| Compound | Case | Method | Remark | Thermodynamic threshold energy at 0 K [eV] |
|---|---|---|---|---|
| gas-phase dissociative ionization e⁻ + MnCp(C2Me2)(CO) → Mn(C2Me2)(CO)⁺ + Cp + 2 e⁻ | C2Me2: 2-butyne | ωB97M-V//ωB97X-D3(BJ) | not checked against measurements; a ground state's spin is unsure | 8.93 |
| gas-phase dissociative ionization e⁻ + Nb(iPr)F4 → Nb(iPr)F3⁺ + F + 2 e⁻ | - | B2GP-PLYP-D3(BJ)//ωB97X-D3(BJ) | not checked against measurements | 12.49 |
| the gas-phase ion-pair formation e⁻ + AsMe2(tBu) → AsMe(tBu)⁺ + CH3⁻ + e⁻ | - | r²SCAN-D4//ωB97X-D3(BJ) | not checked against measurements | 9.99 |
| gas-phase ion-pair formation e⁻ + MnCp(CO)2(NCMe) → Mn(CO)2(NCMe)⁺ (rearranged) + Cp⁻ + e⁻ | NCMe: acetonitrile | r²SCAN-D4//ωB97X-D3(BJ) | not checked against measurements | 8.36 |
| the gas-phase dissociative electron attachment e⁻ + SiMe3(tBu) → SiMe3 + tBu⁻ | - | CCSD(T)//ωB97X-D3(BJ) | not checked against measurements | 3.61 |
| gas-phase dissociative electron attachment e⁻ + RuH(hfac)(CO)2 → Ru(hfac)(CO)2 + H⁻ | hfac: hexafluoroacetylacetonato | r²SCAN-D4//ωB97X-D3(BJ) | not checked against measurements | 2.18 |
| gas-phase ion-pair formation e⁻ + MoCl4(NMe2) → MoCl4⁻ + NMe2⁺ (rearranged) + e⁻ | - | B2GP-PLYP-D3(BJ)//ωB97X-D3(BJ) | not checked against measurements; spin-contaminated | 4.95 |
| gas-phase dissociative ionization e⁻ + Zr(SMe)4 → Zr(SMe)3 + SMe⁺ (rearranged) + 2 e⁻ | - | PBE0-D3(BJ)//ωB97X-D3(BJ) | not checked against measurements | 11.63 |
| gas-phase dissociative ionization Pt(CO)3(py) + e⁻ → Pt(CO)3 + C5H5N⁺ + 2 e⁻ | py: pyridine | PBE0-D3(BJ)//ωB97X-D3(BJ) | not checked against measurements | 9.29 |
| gas-phase dissociative ionization e⁻ + SeH(SMe) → SeH + SMe⁺ (rearranged) + 2 e⁻ | - | r²SCAN-D4//ωB97X-D3(BJ) | not checked against measurements | 10.30 |
| gas-phase ion-pair formation e⁻ + GaH2(NMe2) → GaH2⁻ + NMe2⁺ (rearranged) + e⁻ | - | CCSD(T)//ωB97X-D3(BJ) | not checked against measurements | 8.11 |
| gas-phase dissociative electron attachment e⁻ + Mo(NtBu)Br → Mo(NtBu) + Br⁻ | - | CCSD(T)//ωB97X-D3(BJ) | not checked against measurements; some of this molecule's thresholds have a large triples correction; a ground state's spin is unsure; spin-contaminated | 1.08 |
| gas-phase dissociative electron attachment e⁻ + Co(CO)2(NO)(NMe3) → Co(CO)2(NMe3)⁻ + NO | - | B2GP-PLYP-D3(BJ)//ωB97X-D3(BJ) | not checked against measurements; the double hybrid and the other functionals disagree | -1.59 |
| gas-phase DEA channel CoCl2(thf) + e⁻ → Cl⁻ + CoCl(thf) | thf: tetrahydrofuran | B2GP-PLYP-D3(BJ)//ωB97X-D3(BJ) | not checked against measurements; spin-contaminated | 0.18 |
| process Nb(CF3)Cl4(g) + e⁻ → Nb(CF3)Cl3⁺(g, rearranged) + Cl(g) + 2e⁻ | - | PBE0-D3(BJ)//ωB97X-D3(BJ) | not checked against measurements | 11.20 |
| gas-phase ion-pair formation e⁻ + MoCl(NMe2) → MoCl⁻ + NMe2⁺ (rearranged) + e⁻ | - | r²SCAN-D4//ωB97X-D3(BJ) | not checked against measurements; a ground state's spin is unsure | 7.72 |
| gas-phase dissociative electron attachment e⁻ + SePhCl → SeCl + Ph⁻ | - | r²SCAN-D4//ωB97X-D3(BJ) | not checked against measurements | 2.06 |
| gas-phase dissociative electron attachment e⁻ + LaCl2(NEt2) → LaCl2⁻ + NEt2 | - | PBE0-D3(BJ)//ωB97X-D3(BJ) | not checked against measurements | 2.48 |
| gas-phase dissociative ionization e⁻ + Hf(NMe2)3(SMe) → Hf(NMe2)3⁺ + SMe + 2 e⁻ | - | r²SCAN-D4//ωB97X-D3(BJ) | not checked against measurements | 9.22 |
| gas-phase dissociative ionization e⁻ + AlMe2(hmds) → AlMe2 + hmds⁺ (rearranged) + 2 e⁻ | hmds: bis(trimethylsilyl)amido | PBE0-D3(BJ)//ωB97X-D3(BJ) | not checked against measurements | 10.31 |
| gas-phase dissociative electron attachment e⁻ + ScH(iPr)2 → Sc(iPr)2⁻ (rearranged) + H | - | ωB97M-V//ωB97X-D3(BJ) | not checked against measurements | 2.57 |
| gas-phase ion-pair formation e⁻ + BBr3(NHMe2) → BBr3⁻ + HNMe2⁺ + e⁻ | - | PBE0-D3(BJ)//ωB97X-D3(BJ) | not checked against measurements | 8.55 |
| the gas-phase dissociative electron attachment e⁻ + Sn(iPr)(NMe2) → Sn(NMe2) + iPr⁻ | - | CCSD(T)//ωB97X-D3(BJ) | not checked against measurements | 2.37 |
| gas-phase dissociative ionization e⁻ + InMe2(iPr-amd) → InMe(iPr-amd)⁺ + CH3 + 2 e⁻ | iPr-amd: N,N'-diisopropylacetamidinato | r²SCAN-D4//ωB97X-D3(BJ) | not checked against measurements | 7.88 |